interstitial O in a-InGaZnO$_{4}$ at a reduced density of 4.75 g/cm³, site with a peroxide configuration at q = 0, O–Zn = 1.92 Å and O–In = 2.20 Å on one O, O–In = 2.14 and 2.31 Å on the other
functional: DD-PBE0
remark: a learned potential made the glass; not checked against measurements, and a related check on crystals missed; a single hole may be bound too weakly; one site in one model; includes a lasting rearrangement of the glass
(0/-1) CTL below the CBM: 0.86 eV
(-1/-2) CTL below the CBM: 1.79 eV
(0/-1) CTL above the VBM: 3.46 eV
(-1/-2) CTL above the VBM: 2.52 eV

monoclinic HfO2 (P21/c), F on O's site next to N on O's site, charge +1, spin 1/2, on the O site with 3 Hf at a mean 2.08 Å and the O site with 3 Hf at a mean 2.08 Å, about C1 symmetry, nucleus: Hf with 6 O at 2.03 to 2.24 Å and 1 N at 2.18 Å, 2.18 Å from the atom with the most spin
functional: DD-PBE0 on HSE06 geometries
remark: this charge is never the stable one
spin-up minus spin-down electron count in the atom's Voronoi cell: -0.007 electrons

bare silicon (001) surface with a 2×1 reconstruction, band of the antisymmetric Si-H stretch of SiH3 bonded to Ge (2 modes per cell) at the reacting site after the step SiH4(g) → SiH3* + H* (at neighbouring atoms of two dimers in one row (bare Si and bare Ge)), cell area 2.4 nm²
functional: PBEsol
remark: the product may have lower forms
average length of the bonds undergoing the stretching vibration: 1.497 angstrom

F/SiO$_{2}$(0001) (α-quartz, F coverage 9.7 nm⁻²), etch step (*O)2SiF2 + HF(g) → (*O)SiF3 + *OH (HF breaking the Si-O back bond), 1.44 nm² surface cell
functional: HSE06-D3(BJ)//r2SCAN+rVV10
remark: one edge is a state of the slab's back
theoretical energy gap E$_{g}$ of the thin slab with its surface states prior to the reaction: 7.75 eV
position of the slab's highest filled level prior to reaction, with the vacuum level set to zero: -10.33 eV
E$_{LUMO}$ − E$_{vac}$ of the slab before reaction: -2.58 eV
theoretical band gap of the thin slab at the transition state, including surface states: 7.73 eV
theoretical thin-slab band gap including surface states with the products adsorbed: 7.74 eV

gaseous PtO3⁻, doublet, anion of: platinum trioxide
functional: ωB97X-D3(BJ)
shortest Pt–O bond length (central atom to ligand): 1.747 angstrom
longest center-to-ligand Pt–O distance: 1.766 angstrom
minimum O-Pt-O angle: 112 °
widest O–Pt–O angle: 124 °

gaseous [Ta(OEt)5]2
functional: PBE0-D3(BJ)
shortest Ta-O bond length (center to ligand): 1.894 angstrom
longest Ta-O bond length, centre to ligand: 2.152 angstrom
partial charge on the central Ta from IAO population analysis: 1.82 e
Bader partial charge on the Ta centre: 3.07 e
distance between the two central atoms: 3.471 angstrom

δ-Ni$_{2}$Si(100) (axes b < a < c), Ni-terminated: cyclo[C(CH$_{2}$CH$_{3}$)(SiCl$_{2}$)CHCHCHCH]* → cyclo[C(CH$_{2}$CH$_{3}$)(SiCl)CHCHCHCH]* + Cl*
functional: rev-vdW-DF2
remark: not checked against measurements
reaction energy relative to isolated adsorbed species, without coadsorbate interactions: -0.02 eV

abstraction reaction SiBr$_{4}$ + H → SiBr$_{3}$ + HBr in the gas phase
functional: r2SCAN-D4//ωB97X-D3(BJ)
reaction enthalpy ΔH$_{r}$ (298 K): -6.9 kJ/mol

HfZrO4 (Pc), interstitial Pd, an ordered alloy, in the lowest form on its migration path
functional: HSE06
remark: a rival form or path lies close; not checked against measurements
lowest principal value of the elastic dipole tensor for q = +2, E$_{F}$ = E$_{VBM}$ (positive = expansive): 18.1 eV
second-largest principal value of the elastic dipole tensor P$_{ij}$ at q = +2 with the Fermi level at the valence band edge (positive sign for expansion): 20.3 eV
largest eigenvalue of the defect force-dipole tensor at charge +2, with the Fermi level at the valence band edge (positive when the defect expands the lattice): 36.4 eV

O vacancy near the interface of monoclinic HfO$_{2}$(001) on amorphous SiO$_{2}$, 5.9 Å into the monoclinic HfO2 from interface 1, at a site bonded to 3 Hf, Fermi level at the VBM of monoclinic HfO2, against O2 molecules
functional: HSE06
remark: one site in one model; not checked against measurements
formation energy for a defect charge of +2: -1.03 eV
formation energy for a defect charge of +1: 2.54 eV
formation energy for a defect charge of 0: 6.59 eV
formation energy for a defect charge of -1: 12.01 eV
formation energy for a defect charge of -2: 17.57 eV

wurtzite Al0.75Sc0.25N with Zn on 8.33% of the cation sites and Ti on 8.33% of the cation sites, stress-free, one quasi-random Al28Sc12Ti4Zn4N48 cell
functional: r2SCAN
remark: not checked against measurements
cell length a: 3.259 angstrom
c-axis length: 5.020 angstrom

AlRu (Pm$\bar{3}$m), self-supporting film (orientation (111), thickness 0.78 nm), conduction along [1$\bar{2}$1] at 300 K, ordered array of 6.5 hydrogen adatoms per nm² on the upper face of 9 atomic layers ending in aluminum on both sides
functional: RPBE on rescaled r2SCAN geometries
remark: not checked against measurements
ballistic-limit G/W (chemical potential shift Δμ = -0.2 eV): 6.72 G₀/nm
ballistic-limit G/W (chemical potential shift Δμ = -0.1 eV): 6.64 G₀/nm
ballistic-limit G/W (chemical potential shift Δμ = +0.1 eV): 5.99 G₀/nm
ballistic-limit G/W (chemical potential shift Δμ = +0.2 eV): 6.34 G₀/nm

borosilicate glass with four B to 15 Si
functional: r2SCAN+rVV10
remark: the glass is a bond-switching model
mass per unit volume: 2.11 g/cm^3

clean c-TaN(100) with a distorted structure, C atom (in CO; bonded to O, and to N of the surface) of reacted CO (turned into CNO (with N from the slab, on Ta)), surface concentration Γ = 0.65 nm⁻²
functional: RPBE ΔSCF on r2SCAN+rVV10 geometries
remark: not checked against measurements; the thin slab distorts; the surface is metastable, as it has a lower form; includes a rearrangement of the slab; the slab is probably too thin, so it may be 0.4 eV off; other products may be lower
ΔBE(C 1s) vs. C bonded to O in CO(g) (adsorbate-free surface work function Φ added): -5.57 eV

gas-phase reaction cyclo[CH(SiCl3)CHCHCHCH] → cyclo[C(SiCl2)CHCHCHCH] + HCl
functional: CCSD(T)//PBE0-D3(BJ)
remark: the same calculation in ωB97M-V missed its lab check on main-group barriers
ΔH‡(298 K), single step: 300.1 kJ/mol

gas-phase ion-pair formation e⁻ + GaMe2(nPr) → GaMe2⁺ + nPr⁻ + e⁻
functional: B2GP-PLYP-D3(BJ)//ωB97X-D3(BJ)
remark: not checked against measurements
0 K thermochemical threshold energy: 9.04 eV

β-N$_{4}$Si$_{3}$ (P6$_{3}$/m), substitutional rhenium impurity at the silicon site (Re$_{Si}$), total magnetic moment 1 μB for q = -4 and 2 μB for q = -5, metastable configuration at q = -4
functional: r2SCAN
remark: one charge is never the lowest (negative U); a lower electronic state was found; an unsure charge correction; such barriers missed their lab check, and real ones can be far lower
ΔE$_{b}$ for electron capture, q = -4 (classical, from potential energy curves along the configuration coordinate): 0.09 eV
electron capture barrier from Marcus theory (initial charge state -4): 0.11 eV

cyclo[C(C(C)(CH$_{3}$))CCHC(CH$_{3}$)(O)CHCH]* → cyclo[C(C(C)(CH$_{2}$))CCHC(CH$_{3}$)(O)CHCH]* + H* on Ru(10$\bar{1}$1)
functional: rev-vdW-DF2
TS C···H distance (bond cleavage): 1.51 angstrom
imaginary frequency of the transition state (magnitude, rigid slab): 980 cm-1
net charge on the adsorbate at the saddle point (Bader partitioning): -1.83 e
zero-point vibrational energy correction to the forward reaction barrier: -0.20 eV

electron-impact ion-pair formation from gas-phase SiH$_{2}$(AsH$_{3}$) producing SiH$_{2}$⁻ and AsH$_{3}$⁺
functional: PBE0-D3(BJ)//ωB97X-D3(BJ)
remark: not checked against measurements
0 K thermochemical threshold energy: 9.43 eV

the gas-phase protolysis TiF4 + (CH3)2NNH2 → Ti(CH3N(CH3)NH)F3 + HF
functional: PBE0-D3(BJ)//ωB97X-D3(BJ)
remark: the same calculation in ωB97M-V missed its lab check on activation energies; the saddle lies below the separated products
enthalpy of activation at 298 K (singlet pathway, from separated reactants): 19.3 kJ/mol

3C-CSi, substitutional tellurium impurity at the carbon site (Te$_{C}$), charge state +2, free-carrier scattering neglected, defect concentration 1 × 10²⁰ cm⁻³
functional: PBEsol (partly with r2SCAN force constants) + T-matrix and Boltzmann transport
remark: the same calculation in r2SCAN missed its lab check on dopants that give free carriers; the defect's scattering is probably a little low; may not be converged in the phonon mesh
lattice thermal conductivity (T = 300 K, boundary mean free path Λ$_{b}$ = 20 nm): 27.9 W/(m·K)
lattice thermal conductivity (T = 300 K, boundary mean free path Λ$_{b}$ = 100 nm): 57.9 W/(m·K)
lattice thermal conductivity (T = 300 K, boundary mean free path Λ$_{b}$ = 1000 nm): 88.6 W/(m·K)

monoclinic Ga$_{2}$O$_{3}$, substitutional rhenium impurity at the gallium site (Re$_{Ga}$), at the 4i position with 6 O nearest neighbours at 2.00 Å on average
functional: DD-RSH-CAM
shortest Re–O separation, defect charge +1: 1.99 angstrom
Δr(Re) from the lattice site, q = +1: 0.05 angstrom
shortest Re–O separation, defect charge 0: 2.02 angstrom
Δr(Re) from the lattice site, q = 0: 0.05 angstrom

Si–N bond cleavage by H2O in the hydrogen-rich nitride or polysilazane cluster model SiH$_{3}$-NHSiH$_{3}$ in aqueous solution, associative pathway in pure water, 3 extra explicit H2O
functional: LC-ωPBE-D3(BJ)/SMD//B3LYP-D4
remark: this method missed its lab check
Gibbs energy change ΔG for forming the prereaction complex from the separated reactants at 25 °C: 20.6 kJ/mol
ΔG(separated reactants → TS1) for Si-O formation with 4 H transfers at 25 °C: 92.3 kJ/mol
Gibbs free energy of the first intermediate (adduct) relative to the separated reactants at 25 °C: 9.8 kJ/mol
G(TS2) − ΣG(isolated reactants) for the Si–O bond-forming step at 25 °C: 90.3 kJ/mol
ΔG(IM2) relative to isolated reactants (adduct, T = 25 °C): 73.5 kJ/mol
product-complex free energy at 25 °C, referenced to the free reactants: -4.1 kJ/mol

gas-phase dissociation NEt3⁺ → CH3CH2N(CH2)CH2CH3 + CH3⁺, parent molecule: triethylamine
functional: ωB97M-V//ωB97X-D3(BJ)
remark: not checked against measurements
ΔE of dissociation at 0 K: 5.75 eV